First-principles data

We ran CCSD(T)//ωB97X-D3(BJ) on the gas-phase oxidative addition MoCl4 + H2 → MoH2Cl4 (remark: the same calculation in ωB97M-V missed its lab check on activation energies; part of the path wasn't followed, so the barrier may be higher; its basis overbinds saddles with such heavy atoms, so the barrier is probably too low) and found that its enthalpy of the singlet transition state relative to the separated reactants at 298 K is 185.1 kJ/mol.